Calculated properties

TaWV2C4 in P2/m by GGA-PBEsol -> formation energy per atom -0.4 eV per atom